{"compound": "ZrSnS₃Se", "space_group": "P3m1, no. 156", "method": "r²SCAN+D3(BJ)", "hole mass (harmonic mean over directions) [m_e]": 0.342}